Compound & Space group & System & Functional & Remark & Surface energy [J/m²] \\
\hline
CoNi$_2$PtSi$_8$ (cobalt nickel platinum silicide) & P4/mmm & (101) face, NM calculation & DFT-r2SCAN & - & 1.38 \\
ordered PbZr$_{0.2}$Ti$_{0.8}$O$_3$ & Cmm2 & (170) face & DFT-r2SCAN & - & 0.84 \\
Li$_7$CuHf$_4$O$_{12}$ (lithium copper hafnium oxide) & P2 & (131) face & DFT-r2SCAN & - & 0.93 \\
Mg$_2$Sn$_5$Te$_8$ (magnesium tin telluride) & P$\bar{3}$m1 & (10$\bar{1}$0) face & DFT-PBEsol & - & 0.24 \\
F1 Ga1 O15 Pt7 & R3 & (12$\bar{3}$2) face & DFT-r2SCAN & - & 1.72 \\
stillwellite-type barium borophosphate & - & (11$\bar{2}$0) face & DFT-r2SCAN & - & 0.63 \\
As1 B2 P1 & Pna2$_1$ & (100) face & r2SCAN+rVV10 & - & 1.62 \\
ordered LaIn$_{0.5}$Al$_{0.5}$O$_3$ & P2$_1$/c & (010) face & DFT-r2SCAN & - & 1.26 \\
Ca1 Li1 Mg1 S4 Y1 & P2/m & (111) face & r2SCAN+rVV10 & - & 0.62 \\
Pd4 Pt5 Sc5 Sn4 Zn1 & R3m & (11$\bar{2}$3) face & DFT-r2SCAN & - & 1.31 \\
alpha-tin monoselenide & - & (100) face & r2SCAN+rVV10 & - & 0.27 \\
Na2ReO4 & I4/mmm & (101) surface & DFT-r2SCAN & perhaps lowered by a distortion & 0.66 \\